gaseous Ru(C6H6)2⁺, doublet, cation of: bis(benzene)ruthenium / ωB97X-D3(BJ) / shortest Ru-C distance (center to ligand): 2.206 Å / longest Ru-C distance (center to ligand): 2.562 Å / C6H6-Ru-C6H6 angle: 174 degrees
gas-phase dissociative electron attachment e⁻ + MoCl3(OtBu) → MoCl3 + OtBu⁻ / PBE0-D3(BJ)//ωB97X-D3(BJ) (remark: not checked against measurements) / thermochemical threshold energy at 0 K: 1.75 eV
gaseous HfEt2 / PBE0-D3(BJ) / dipole moment: 0.39 D / HOMO energy: -4.70 eV / calculated HOMO-LUMO gap: 3.36 eV / zero-point energy: 327.6 kJ/mol / standard entropy at 298 K: 407 J/(mol K) / harmonic wavenumber of the strongest infrared band: 3033 cm-1
cubic diamond (carbon), Y at a substitutional site (Y_C) / DFT-r2SCAN / Bader charge of the Y atom (defect charge +2): 1.65 e / Bader charge of the Y atom (defect charge +1): 1.63 e / Bader charge of the Y atom (defect charge 0): 1.60 e / Bader charge of the Y atom (defect charge -1): 1.55 e